Computed values

formula & case & method & remark & result \\
\hline
free-standing hexagonal BN monolayer with one N atom replaced by Ti & - & r²SCAN+rVV10 & the same atoms are lower as another defect; depends on the cell's size; a lower bound, as the guest's own compounds aren't counted; not checked against measurements & formation energy when neutral (B-rich, with Ti from hcp Ti) 7.35 eV; formation energy when neutral (N-rich, with Ti from hcp Ti) 10.04 eV \\
atomic I adsorbed on Si-terminated CoSi2(111) precovered with 7.2 I per nm² & simulation cell of 1.12 nm² in the surface plane & rev-vdW-DF2 & this method missed its lab check on clean surfaces & adsorption energy (negative if bound) -1.92 eV; change in adsorption energy from the clean surface (positive if weaker) 0.60 eV \\
Al$_2$SiO$_5$ glass & reaction Si-O + H2O → Si-OH + H-O of one molecule with one Si-O bond, attack on Si bonded to 4 O, cleaving one typical 1.61 Å bond to O that bridges 2 Si at 144° & r²SCAN on r²SCAN+rVV10 geometries & not checked against measurements; a learned potential made the glass; other bonds change too; the search is unsure in glasses with a metal & energy of the molecule beside the bond before it reacts (relative to the free gas and the empty glass) -1.21 eV \\
an isolated pair of neutral As and Se atoms & lowest electronic state found, head-on collision, by centre-of-mass energy & scalar-relativistic LDA & not checked against measurements & distance of closest approach (at 1000 eV) 0.601 Å; distance of closest approach (at 3000 eV) 0.4183 Å \\
InGaZnO$_4$ in the amorphous phase & Ga atom (neighbours O at 1.89, 1.89, 1.92 and 2.01 Å; H at 1.75 Å; nearest metal Ga at 2.95 Å; 1.75 Å from the defect) at interstitial H (charge -1; as H on metal; nearest metals Ga at 1.8 Å, In at 2.0 Å, Zn at 2.3 Å, Ga at 2.9 Å and In at 3.2 Å) & r2SCAN & such values missed their lab check; a learned potential made the glass; usually not the lowest form at this charge; includes a lasting rearrangement of the glass & quadrupole coupling C_Q of ⁷¹Ga 16.0 MHz; field-gradient asymmetry η 0.21 \\
amorphous SiO$_2$ with 4.1 OH/nm² & band of the bend of OH bonded to Si (the 3rd highest in wavenumber of 3 such; 4 modes per cell) at the reacting site before the step O-H* + SiMe3Cl → O-SiMe3* + HCl, lateral cell size 1.5 nm² & rev-vdW-DF2 & not checked against measurements; one small patch, and a learned potential made the glass & infrared intensity (per cell, field normal to the surface) 140 km/mol \\
thermal ALD of CoSi on Co/Si-terminated CoSi(100) from Co(acac)3, then SiH4, then H2 & doses: 10 Pa for 2 s then 100 Pa for 10 s then 100 Pa for 10 s, with 5 s purges, acac: acetylacetonate & a mean-field microkinetic model on rev-vdW-DF2 (worse than guessing on published processes) & this model missed its lab check; the model has no sink for the precursor's carbon, so any that stays limits growth; no growth of CoSi, with solid SiC favoured; that may be false, as this functional puts deposition too far uphill & net Co growth per cycle (200 °C) 0.00 atoms/nm²; net Si growth per cycle (200 °C) 0.00 atoms/nm² \\
2H-molybdenum disulfide & Hf-for-Mo substitution ($\mathrm{Hf_{Mo}}$) & r²SCAN+rVV10 with HSE06 band edges & - & highest stable charge 0.00 e; lowest stable charge -2 e \\
free-standing (010) slab of monoclinic (P21/c) HfO$_2$ with 12 cation layers & before adsorption & one-shot HSE06 on r²SCAN+rVV10 orbitals and geometries & not checked against measurements; the k-mesh can miss a band edge & ionisation energy (mean of both faces) 9.00 eV; electron affinity (mean of both faces) 3.50 eV; calculated band gap (counting any surface states) 5.50 eV \\
the aqueous cleavage of the Al-O bond of Al(OH)2(H2O)-OAl(OH)2(H2O) (a cluster model of Al2O3) by H2O2 (keeping its O-O bond) & 3 further explicit waters, etchant at 1 mol/L, a path on which the metal first binds the new group & ωB97M-V/C-PCM//B3LYP-D4 & this method missed its lab check; the metal has fewer neighbors than in many solids, so may react far more easily than its film; the metal may hold too few waters; ωB97M-V's barriers on metals are below measured ones; forms with a further bridge, which can be much lower, were left out & Gibbs energy barrier at 25 °C (largest rise from the reactants or any minimum reached first) 69.3 kJ/mol; log10 of the Eyring rate per bond in s⁻¹ (25 °C, 1 mol/L of etchant) 0.6 \\
H interstitial near the interface of coherent Si$_{0.75}$Ge$_{0.25}$ on Si(001) & 1.3 Å deep in Si$_{0.75}$Ge$_{0.25}$ from interface 1, bonded to 2 Si in the +1 charge state and to 1 Si in the -1 state & HISS & one site in one model; its depth differs with its charge; the same calculation in HSE06 missed its lab check & transition level above valence band of Si0.75Ge0.25 (+1/-1) 0.77 eV \\
H_O (one H on an O site) in amorphous In-Ga-Zn oxide with In:Ga:Zn = 1:3:6 & Fermi level at E$_c$, μ referenced to ½E[O$_2$] and ½E[H$_2$] & r2SCAN & a learned potential made the glass; not checked against measurements; some of its traps are shallow in r2SCAN, and may ionise in a larger cell & standard deviation over sites of the formation energy (charge -1) 0.33 eV \\
aqueous equilibrium [MnF5]²⁻ + F⁻ ⇌ [MnF6]³⁻ & - & r²SCAN-D4/SMD//B3LYP-D4 with no outer waters & the same calculation in ωB97M-V/SMD missed its lab check; the method's mean absolute error on like measurements is 8.8 log units & log10 of the binding constant at 25 °C 0.5 \\
OH(a) → H(a) + O(a) dissociation step on the Al-terminated (001) facet of θ-CuAl$_2$ & - & harmonic transition-state theory on rev-vdW-DF2 & this method missed its lab check on barriers & log10 of the forward rate constant in s⁻¹ (200 °C) 6.8; log10 of the forward rate constant in s⁻¹ (300 °C) 7.8; log10 of the forward rate constant in s⁻¹ (400 °C) 8.6; log10 of the backward rate constant in s⁻¹ (300 °C, per site at unit coverages) 0.7 \\
clean (110)-oriented RuAl surface & surface Ru atom (bonded to 6 Al and 4 Ru, and to F of the adsorbate; level with the adsorbate-free surface's top heavy atom; one of 2 alike) beside reacted SF6 (split into F3S (on Ru), 2 × F (on Al and Ru) and F (on Al)), adsorbed at a surface density of 1.00 × 10¹⁴ per cm² & r²SCAN ΔSCF on r²SCAN+rVV10 geometries & its lab check passed, but had no case like this; other products may be lower & core-level Ru 3d5/2 binding-energy shift (relative to the substrate's own line) -0.10 eV; initial-state part of the Ru 3d5/2 shift (relative to the substrate's own line) 0.05 eV; final-state (screening) part of the Ru 3d5/2 shift (relative to the substrate's own line) -0.15 eV \\
sinoite (disilicon dinitride oxide) & B-for-Si substitution ($\mathrm{B_{Si}}$), charge -1, atom: O with 1 B at 1.48 Å and 1 Si at 1.60 Å, 1.5 Å from the defect & r²SCAN ΔSCF & such values missed their lab check & core-level O 1s binding-energy shift (relative to the perfect crystal) -1.56 eV; initial-state part of the O 1s shift (relative to the perfect crystal) -1.42 eV; final-state (screening) part of the O 1s shift (relative to the perfect crystal) -0.14 eV \\